Computed values

[rev-vdW-DF2] low-cristobalite SiO2(101) (single-silanol coverage: 4.9 nm⁻²), band of the rock of CH3 bonded to Si (mixed with the antisymmetric Si-C stretch of CH3 bonded to Si; the 2nd highest in wavenumber of 3 such; 2 modes per cell) at the reacting site before the step O-SiMe3* + SiH2(NEt2)2 → O-SiH2(NEt2)* + SiMe3(NEt2) (earlier: SiMe3(NMe2) binds at O-H and loses NMe2 as HNMe2), cell area 1.6 nm² (remark: not checked against measurements): IIR per cell (E ⊥ surface) = 0.2 km/mol